DFT results

RhCo<sub>4</sub> [C2/m]; DFT-PBEsol; mean distance from Rh to its 12 nearest neighbours 2.539 Å